First-principles data

Within PBE+D3, wurtzite BP [P63mc] (at 8 GPa) is found to have a mean electron mass of 0.34 electron masses. When BP (zincblende, F-43m) at ambient pressure is measured, the electron mass is 0.67 m_e (300 K).
Ba<sub>2</sub>LaSbO<sub>6</sub> [R-3] was studied in DFT (PBEsol), where its calculated smallest direct gap equals 4.069 eV.
Within DFT (PBEsol), NbMoCo<sub>6</sub> [P-6m2] is found to have a calculated band gap of 0.00 eV.
TiIrAl<sub>2</sub> [I-4m2] (in the unit cell of TiAgAl<sub>2</sub>) was studied in DFT-LDA, where its density of states within about 0.2 eV of the Fermi level equals 0.601 states/eV per atom and its mean Fermi velocity equals 3.615 10⁵ m/s.